Calculated properties

the gas-phase ion-pair formation e⁻ + SiF2(SMe) → SiF2⁻ + SMe⁺ (rearranged) + e⁻
functional: ωB97M-V//ωB97X-D3(BJ)
remark: not checked against measurements
thermochemical threshold at 0 K: 9.11 eV

an extra Ag atom in hydrogenated amorphous silicon carbide (SiC:H) with 42% H, Fermi level at mid-gap
functional: DD-PBE0 on r2SCAN geometries
remark: not checked against measurements; the glass is a bond-switching model; no lower charge was tried
minimum-energy charge state q: -1 e

baddeleyite-type HfO2, Sn–Sr defect pair (Sn_Hf–Sr_Hf), charge -1, spin 1/2, about C1 symmetry, nucleus: Sn with 6 O at 1.99 to 2.14 Å, part of the defect, 2.78 Å from the atom with the most spin
functional: PBEsol on HSE06 geometries
remark: this charge is never the stable one; the isotropic part lacks core polarization
¹¹⁹Sn isotropic hyperfine parameter: 101 MHz
A_dip(¹¹⁹Sn) (A∥ = A_iso + 2A_dip): 3.05 MHz

hydroxylated α-Al2O3 (0001) facet with bridge-bonded OH at a surface concentration of 15.3/nm², C atom (in a molecule with no bond to the surface; bonded to H, C and N; one of 2 alike) of intact adsorbed 1,3-dimethylimidazol-2-ylidene, surface coverage 0.73 nm⁻²
functional: HSE06 ΔSCF on r2SCAN+rVV10 geometries
C 1s core ionization energy (relative to the vacuum level of the surface with no adsorbate, calibrated using one experimental peak): 290.70 eV

Al(C2H5)2(EtCp) adsorbed on Al/Ru-terminated RuAl(110)
functional: detailed balance with unit sticking on rev-vdW-DF2
remark: this method missed its lab check on binding energies; an adsorbate's ring lies on the surface, and has nearly left its metal
log10 k_des(200 °C) in s⁻¹: -14.2
log10 k_des(300 °C) in s⁻¹: -7.9
log10 k_des(400 °C) in s⁻¹: -3.5

non-crystalline In-Ga oxide of metal composition In:Ga = 1:5, Ga atom (bonded to 5 O at 1.86 to 2.00 Å), quenched, defect-free, sample ID 7
functional: HSE06 on r2SCAN geometries
remark: such values missed their lab check; a learned potential made the glass; the sign means little, as η is near 1
⁷¹Ga quadrupolar coupling constant C_Q: -16.0 MHz

2H-MoS2, O–Ti defect pair (O_S–Ti_Mo), 2H polytype, at the measured lattice, charge -2, atom: Mo with 1 O at 2.06 Å and 5 S at 2.39 to 2.41 Å, 2.1 Å from the defect
functional: PBEsol ΔSCF on r2SCAN geometries
remark: such values missed their lab check, which had only other elements
Mo 3d core-level shift relative to the perfect crystal: -0.72 eV

α-quartz SiO2, B–Zr defect pair (B_Si–Zr_Si), charge 0, spin 1/2, about C1 symmetry, nucleus: Si with 4 O at 1.61 to 1.63 Å, 3.9 Å from the atom with the most spin
functional: r2SCAN on HSE06 geometries
N↑ − N↓ in the atom's Voronoi cell: -0.001 electrons

cubic SrTiO3, Sr-site Sc (Sc_Sr), each chemical potential set to the energy per atom of the pure element
functional: HSE
remark: a hybrid suits this metal reservoir poorly; not checked against measurements
defect formation energy with EF halfway between the VBM and CBM: -1.20 eV
energetically most favorable charge state, Fermi level halfway between VBM and CBM: 1 e
formation energy at the VBM for charge state +1: -2.87 eV

amorphous In-Ga-Zn oxide (In:Ga:Zn = 2:1:3), O atom (bonded to 1 In, 1 Ga and 1 Zn; 3.11 Å from the defect) at interstitial H (charge -1; as a hydroxyl; nearest metals Zn at 2.6 Å, Zn at 2.6 Å, In at 2.6 Å, In at 2.8 Å and In at 2.8 Å)
functional: r²SCAN
remark: not checked against measurements; a learned potential made the glass; it may ionize in a larger cell; metals trap two of the electrons, and in HSE06 such forms are almost never as stable as charge +1; includes a lasting rearrangement of the glass; without the cell's charged background, about 0.2 eV higher per unit of positive charge; with the core hole its sign may differ
initial-state O 1s core-level shift (CLS) from the mean O binding energy in the defect-free film: 0.23 eV
change in the atom's initial-state O 1s binding energy on introducing the defect: 0.00 eV

hydroxylated wurtzite ZnO(0001) with a bridging OH density of 5.6 × 10¹⁴ cm⁻², surface Zn atom (bonded to 3 O, and to O of the adsorbate; 1.2 Å below the adsorbate-free surface's top heavy atom; one of 2 alike) beside intact adsorbed H2O2, surface coverage 0.92 nm⁻²
functional: r2SCAN ΔSCF on r2SCAN+rVV10 geometries
remark: the slab has an unscreened polarization field; the slab's own field lowers the top's lines by roughly 0.2 eV against the substrate's; its calibration, in a metal, may not carry over; at best metastable, as a reacted form is lower; a bond of the surface opens
Zn 2p3/2 core ionization energy (relative to the vacuum level of the surface with no adsorbate, calibrated using one experimental peak): 1024.20 eV

4H-SiC in P6_3mc, Ga–S defect pair (Ga_Si–S_C), lowest-energy configuration for each charge state
functional: r²SCAN
remark: not checked against measurements
P_min (q = 0), lowest principal value of the elastic dipole tensor Pij (P > 0 for expansion): 17.0 eV
intermediate eigenvalue of the elastic dipole tensor in charge state 0 (positive for lattice expansion): 20.6 eV
largest principal value of the elastic dipole tensor in charge state 0 (positive for lattice expansion): 22.2 eV

Hf0.25Zr0.75O2 (polar orthorhombic Pca2₁) doped with Ca on 6.25% of the cation sublattice and charge-balanced by vacancies on 3.12% of O sites, zero stress, single Zr23Hf7Ca2O62 SQS, single domain, axis 1 ∥ long axis, axis 3 ∥ P (fluorite reference)
functional: GGA-PBEsol
remark: not checked against measurements
piezoelectric modulus d33: -1.8 pm/V
piezoelectric modulus d31: -0.5 pm/V
piezoelectric modulus d32: -3.6 pm/V
piezoelectric modulus d15: -2.2 pm/V
piezoelectric modulus d24: 8.5 pm/V
d33,f (clamped film, along c): -3.24 pm/V

non-crystalline In-Ga oxide of metal composition In:Ga = 1:2, O atom (bonded to 4 Ga; 3.39 Å from the defect) at an O vacancy (charge 0; the missing O was bonded to 2 In and 1 Ga; nearest metals Ga at 1.6 Å, In at 1.7 Å, In at 2.7 Å, In at 2.9 Å and Ga at 3.4 Å)
functional: HSE06 on r2SCAN geometries
remark: such values missed their lab check; a learned potential made the glass
¹⁷O C_Q: 2.30 MHz

Ni2Al3 in P-3m1, vacancy-mediated Cu diffusion, substituting for Ni, as a complex with a vacant Ni site
functional: optB86b-vdW on r2SCAN geometries
remark: not checked against measurements; activation energies built on it missed their lab check
migration barrier within the (001) plane: 2.65 eV
upper limit on the migration energy for diffusion in all three dimensions: 2.66 eV
maximum saddle-point energy of the dopant-moving jumps, with the lowest dopant–vacancy pair as zero: 1.84 eV

substitutional Ge on an Al site near the amorphous Al2O3/amorphous InGaZnO4 interface, 0.5 Å into the amorphous Al2O3 from interface 2, at a site bonded to 4 O, Fermi level at the VBM of amorphous InGaZnO4, against Ge and fcc Al
functional: HSE
remark: one site in one model; a hybrid's energy for a metal is a doubtful reference; not checked against measurements
defect formation energy E_f for q = +1: 1.28 eV

water-induced Si–F scission in Si(OH)3-F under aqueous conditions, no further explicit solvent waters, etchant at 1 M, associative pathway
functional: ωB97M-V/C-PCM//B3LYP-D4
remark: this method missed its lab check; the change with temperature is unreliable
log₁₀(k_TST/s⁻¹) per bond (pure H₂O, 80 °C): -7.6
log₁₀(k_TST/s⁻¹) per bond (pure H₂O, 160 °C): -4.8

Ga-Lu co-doped h-BN-like AlN (4.17% Ga, 4.17% Lu of cation sites), constrained to be planar, zero stress, one Al44Ga2Lu2N48 special quasirandom structure (SQS)
functional: r2SCAN+rVV10
remark: not checked against measurements
ΔE relative to wurtzite: 227.0 meV per formula unit

In0.5Ga0.5As (110) surface, no adsorbates, etch step *InCl2 + Cl2(g) → *InCl2-Cl + Cl (on 1 As and 1 In), where Cl is shared with In (Cl2 splitting its Cl-Cl bond; once the site has reacted with 2 Cl2), 1.46 nm² surface cell
functional: RPBE//r2SCAN+rVV10
remark: not checked against measurements; a surface atom is also pulled from its site; the alloy is an ordered stand-in; the reacting atom has left the lattice
reaction energy referenced to the separated reactants: -1.47 eV

Ti/o-HfO2/Ti stack in short circuit ((001)-oriented Pca2_1 film, (0001)-oriented metal), abrupt-interface single-domain slab with 8 cation planes, film lattice imposed in plane on hcp Ti, zero of polarization at cubic fluorite
functional: LDA on r2SCAN+rVV10 geometries
remark: not checked against measurements
out-of-plane electric field E_film (negative if opposed to the polarization P): -1.0 MV/cm

bare (110) face of GaAs, surface Ga atom (bonded to 3 As, and to N of the adsorbate; 0.1 Å above the adsorbate-free surface's top heavy atom) beside the adsorbed product of the step SiH3(NiPr2) → SiH3* + NiPr2*, surface coverage 0.74 nm⁻²
functional: r2SCAN on r2SCAN+rVV10 geometries
remark: the product may have lower forms
ground-state QTAIM charge of Ga: 1.02 e
Bader charge of Ga with the core hole (hole charge included): 1.03 e

amorphous Ga-Zn oxide (Ga:Zn = 5:1), O atom (bonded to 2 Ga and 2 Zn; 3.95 Å from the defect) at an O vacancy with one H 2.9 Å away (charge -1; as H on metal; the missing O was bonded to 3 Ga; the metals nearest to the vacant site are Ga at 1.5 Å, Ga at 1.6 Å, Ga at 2.1 Å, Ga at 3.1 Å and Ga at 3.5 Å)
functional: HSE06 on r2SCAN geometries
remark: such values missed their lab check; a learned potential made the glass; metals trap two of the electrons
¹⁷O C_Q: -3.59 MHz

gas-phase ligand-exchange reaction ZrF4 + BCl3 → ZrClF3 + BCl2F
functional: ωB97M-V//ωB97X-D3(BJ)
Eckart-barrier tunneling enhancement factor at the highest saddle point at 100 °C: 1
Eckart-barrier tunneling enhancement factor at the highest saddle point at 200 °C: 1
Eckart-barrier tunneling enhancement factor at the highest saddle point at 300 °C: 1
Eckart-barrier tunneling enhancement factor at the highest saddle point at 400 °C: 1

single Y atom adsorbed on Cu(111)
functional: GGA-PBEsol
remark: the same calculation in r2SCAN+rVV10 missed its lab check on metal adatoms
adatom adsorption energy E_ads (gas-phase atom as zero, negative if bound): -4.522 eV

gamma-InSe, interstitial Ag atom (Ag_i)
functional: HSE06 + a hydrogenic model with r2SCAN's band mass
remark: a lower state may be missing; less sure for a partly filled d or f shell; this method missed its lab check
(+/0) level relative to the valence band maximum: 1.13 eV
donor ionization energy (+/0): 0.02 eV

Ru/o-Hf0.5Zr0.5O2/Ru stack in short circuit ((111)-oriented Pca2_1 film, (0001)-oriented metal), 6 cation planes thick, ordered alloy, hcp Ru strained to fit the film, abrupt single-domain model, polarization counted from cubic fluorite, with Ta in place of the metal of the electrode's first plane at its top interface, polarized away from the top interface, at the interface that the polarization points toward
functional: r2SCAN+rVV10
remark: not checked against measurements; an electrode reconstructed
interfacial separation (outermost film cations to first electrode plane): 2.77 Å
intralayer buckling of the electrode's 1st layer: 0.15 Å
areal charge density σ of the nearer electrode half from Bader analysis: -0.88 e/nm²
Bader atomic charge averaged over the film's outermost O atoms: -1.27 e
signed distance from the film's outermost cation plane to its outermost oxygen atom (outward positive): 0.76 Å

F at a subsurface interstitial site of the N-terminated ε-phase TaN(10-11) surface, F coverage 4.8 atoms/nm² (4 per cell), most weakly bound atom at its most stable site 2.15–4.3 Å below the surface, the rest staying adsorbed
functional: rev-vdW-DF2
frequency ν of the softest of the three localized F modes with the host held fixed: 498 cm-1
median of the three fluorine vibration frequencies in the rigid-lattice approximation: 518 cm-1
largest of the three fluorine vibration frequencies in the rigid-lattice approximation: 535 cm-1

rutile TiO2 codoped with 1 Er_Ti and 1 F_O per 8 f.u., minimum-energy arrangement among those tried, cell and ions relaxed to zero stress, Cm, a ≤ b along the undistorted rutile axes, single-domain state, fixed cell, 0 K
functional: GGA-PBEsol
remark: the same calculation in r2SCAN+rVV10 missed its lab check; functionals disagree on how polar it is; undoped rutile TiO2 comes out much too soft
average static dielectric constant: 68.0
static dielectric constant along c: 65.7

SnS-type PbSnSeTe monolayer with an upper Sn–Se sublayer and a lower Pb–Te sublayer, in a form that is relaxed from a start with the two planes slid opposite ways, and the metals close together between the chalcogens, on the polar form's lattice
functional: GGA-PBEsol
remark: not checked against measurements
energy relative to the polar phase: 268.93 meV per 4-atom cell

Ti(NMe2)4 adsorbed on bare hexagonal La2O3(0001), coverage 0.83 per nm², intact
functional: r2SCAN+rVV10
E_def(surface): 0.35 eV
deformation energy of the adsorbate: 1.52 eV
adsorbate-surface interaction energy relative to the deformed fragments: -3.90 eV
dispersion component of the adsorption energy from the nonlocal correlation functional: -1.00 eV

gas-phase oxidative addition RhCp(CO) + H2S → RhHCp(SH)(CO)
functional: transition-state theory with Eckart tunneling on CCSD(T)//ωB97X-D3(BJ)
remark: the same calculation in ωB97M-V missed its lab check on rates; in ωB97M-V at 300 °C it's limited by collisions, so only an upper bound; overstated, as the saddle lies below the reactants; may be far slower at low pressure; its basis overbinds saddles with such heavy atoms, so the barrier is probably too low
log10 rate constant (cm3 molecule-1 s-1, 100 °C, high-P limit): -9.4
log10 rate constant (cm3 molecule-1 s-1, 200 °C, high-P limit): -9.3
log10 rate constant (cm3 molecule-1 s-1, 300 °C, high-P limit): -9.3
log10 rate constant (cm3 molecule-1 s-1, 400 °C, high-P limit): -9.3

C penetration TS at TiSi(210) (Si/Ti-terminated), axes b < c < a, 1.0 C atoms/nm², between its most stable site on the surface and that up to 2.15 Å deep
functional: rev-vdW-DF2
C height above the topmost atoms of the clean surface: -0.43 Å
nearest-neighbor C–Si distance: 1.91 Å
nearest-neighbor C–Ti distance: 1.94 Å
C Bader charge: -1.98 e